Calculated properties

ZrCuNaSe3 (Cmcm, No. 63) | HSE06 | formation energy -1.2 eV per atom
LiPaP2 (I41/amd) | HSE06 with spin-orbit coupling | theoretical band gap 0.7 eV
InBa3Se4Cl (I4/mcm, No. 140) | r2SCAN+rVV10 | lowest optical vibration 19 cm⁻¹ | top vibration frequency 263 cm⁻¹
ThSe2 (P21/m, No. 11) | r2SCAN, of the electrons alone, at long wavelengths | refractive index 2.711 | birefringence 0.141